Simulation summary

Within PET-MAD (on structures that it relaxed, not DFT), the (012) surface plane of NiHfP [#62] is found to have an activation energy for dissociative chemisorption of NH3(g) (ML potential energies and geometries) of 0.00 eV and a MLIP activation barrier Ea for dissociation of adsorbed NH3 at MLIP-optimized geometries of 0.64 eV.
Within PET-MAD (on structures that it relaxed, not DFT), the (111) surface plane of half-Heusler ZnNiSb is found to have an activation energy for dissociative chemisorption of NH3(g) (ML potential energies and geometries) of 0.40 eV and a MLIP activation barrier Ea for dissociation of adsorbed NH3 at MLIP-optimized geometries of 1.22 eV.
The (210) surface plane of CoNbP [#62] was studied in PET-MAD (on structures that it relaxed, not DFT), where its activation energy for dissociative chemisorption of NH3(g) (ML potential energies and geometries) equals 0.35 eV and its MLIP activation barrier Ea for dissociation of adsorbed NH3 at MLIP-optimized geometries equals 1.51 eV.
The (210) surface of TiNiP [Pnma] was studied in PET-MAD (on structures that it relaxed, not DFT), where its activation energy for dissociative chemisorption of NH3(g) (ML potential energies and geometries) equals 0.00 eV and its MLIP activation barrier Ea for dissociation of adsorbed NH3 at MLIP-optimized geometries equals 1.14 eV.
The (001) surface plane of ZrHoSb [#139] was studied in PET-MAD (on structures that it relaxed, not DFT), where its activation energy for dissociative chemisorption of NH3(g) (ML potential energies and geometries) equals 0.31 eV and its MLIP activation barrier Ea for dissociation of adsorbed NH3 at MLIP-optimized geometries equals 1.30 eV.
The (100) surface plane of CoLaGe [#129] was studied in PET-MAD (on structures that it relaxed, not DFT), where its activation energy for dissociative chemisorption of NH3(g) (ML potential energies and geometries) equals 0.00 eV and its MLIP activation barrier Ea for dissociation of adsorbed NH3 at MLIP-optimized geometries equals 0.52 eV.
The (001) surface plane of CoLa2Ge [#59] was studied in PET-MAD (on structures that it relaxed, not DFT), where its activation energy for dissociative chemisorption of NH3(g) (ML potential energies and geometries) equals 0.13 eV and its MLIP activation barrier Ea for dissociation of adsorbed NH3 at MLIP-optimized geometries equals 0.78 eV.
The (010) surface plane of In2NiLa [#63] was studied in PET-MAD (on structures that it relaxed, not DFT), where its activation energy for dissociative chemisorption of NH3(g) (ML potential energies and geometries) equals 0.00 eV and its MLIP activation barrier Ea for dissociation of adsorbed NH3 at MLIP-optimized geometries equals 0.72 eV.